Computed values

DFT-r2SCAN run on single oxygen vacancy near the interface between (100)-oriented orthorhombic HfO2 and the amorphous Al2O3 beneath it, d = 3.9 Å from interface 2 into a-Al2O3, local coordination 3 × Al (remark: one site in one model; a metastable level in HSE06; the same calculation in HSE06 missed its lab check) finished: transition level above valence band of orthorhombic HfO2 (+1/0) = 2.75 eV